At the DFT-r2SCAN level, a substitutional Sc impurity at the Ti site (ScTi) in rock-salt titanium nitride (6.25% Sc-doped) shows a lattice constant a of 4.255 Å, a mean distance from the doped site to its 6 nearest neighbours of 2.165 Å and a change in volume per atom of 1.054 %.
According to DFT-HSE06, a substitutional I impurity at the Br site (IBr) (site 2 of 2) in RbK₂SbBr₆ (R3, #146) (site fraction 1/18) has a computed widest gap near the Fermi level of 3.821 eV and a computed gap between filled and empty levels of 3.821 eV.